{"formula": "pristine (001) facet of m-HfO2", "case": "surface Hf atom (bonded to 6 O, and to O of the adsorbate; 1.1 Å below the adsorbate-free surface's top heavy atom) beside intact adsorbed hexafluoroacetylacetone (enol), at a coverage of 0.95/nm²", "xc": "PBEsol ΔSCF on r²SCAN+rVV10 geometries", "remark": "its lab check passed, but had no case like this; the surface is metastable, as it has a lower form; its calibration, in a metal, may not carry over; at best metastable, as a reacted form is lower; a bond of the surface opens; less sure for a transition metal in a compound", "Hf 4f7/2 BE (vs. E_vac of the adsorbate-free surface, one-point calibration to experiment) [eV]": 21.89}
{"formula": "individual chromium atom adsorbed on Si(111) whose outermost atoms are each terminated by one chlorine atom", "xc": "rev-vdW-DF2", "remark": "the same calculation in r2SCAN+rVV10 missed its lab check on barriers; the adatom is metastable, as it's lower once it enters or rearranges the surface", "lowest hopping diffusion barrier [eV]": 0.109}